First-principles data

PBE predicts that Pb2TiMnO6 [P4/mmm, tetragonal] has a cell volume per atom of 12.1 Å³/atom.